Simulation summary

compound & symmetry & functional & remark & energy of mixing from Be2Sn2P3Sb and Be2Sn2P3Bi in the C2 structure [meV/atom] \\
\hline
Be$_{4}$BiP$_{6}$SbSn$_{4}$ & P1, No. 1 & optB86b-vdW & doubtful: it includes the strain energy of another functional's geometry & 0.561 \\